Computed values

[r²SCAN+rVV10] Si3Ge5 (P3m1), P substituting for Ge (site 3 of 5), 5% P (remark: doubtful): net spin magnetic moment per cell = 0.000 μB, max. atomic spin moment m_s = 0.000 μB